Computed values

| crystal | space group | method | rms displacement along one axis at 298 K (Sr) [Å] | rms displacement along one axis at 298 K (Co) [Å] | rms displacement along one axis at 298 K (P) [Å] | rms displacement along one axis at 298 K (O) [Å] |
|---|---|---|---|---|---|---|
| SrCoP$_{2}$O$_{7}$ | P2$_{1}$/c, #14 | r²SCAN+U | 0.089 | 0.084 | 0.072 | 0.096 |